[PBE] As2Ga3P [P3m1], at 6 GPa: electron effective mass = 0.18 electron masses